Within HLE16, Na4 O5 Te1 in I4, #79 (ε_biax = +1% in the (110) plane) is found to have a computed minimum vertical band gap of 2.637 eV.